Crystal	System	Theory	Remark	E$_{a}$(from adsorbed state, 250 °C) in the Arrhenius rate law [eV]	log10 of the prefactor of the reaction from the adsorbed state in s⁻¹ at 250 °C	log10 of the surface reaction rate constant relative to the adsorbed state, k in s⁻¹, T = 250 °C	Base-10 logarithm of the reverse rate coefficient in s⁻¹ at 250 °C	log10 of the gross forward rate per site in s⁻¹ at 250 °C, not corrected for the reverse reaction
bare Cu(111) slab	reaction HfCl4 → HfCl3* + Cl* at a full inhibitor layer of pyridine (bound by pyridine → C5H4N* + ½ H2; 4.7 per nm²), 1.48 nm² cell, gas at 10 Pa	transition-state theory on r²SCAN+rVV10	not checked against measurements; the inhibitors move aside, over an unknown barrier; with estimated vibrations	0.86	12.7	4.5	10.4	-5.3